Calculated properties

Task: estimate the r2SCAN result for the LiZnSb (1 1 0) surface (No. 216).
Answer: valence band maximum below the vacuum level 4.0 eV

Q: What does r2SCAN give for RbLiZn3O4 (Cm)?
A: The E_form is -1.7 eV per atom.